Calculations on C6H6(ads) on Cu(111) with optB88-vdW//rev-vdW-DF2 (remark: the same calculation in rev-vdW-DF2 missed its lab check) yield an adsorption energy ΔE_ads (exothermic negative) of -0.68 eV and a formation energy (reference species: CH4(g), H2(g)) of 5.60 eV.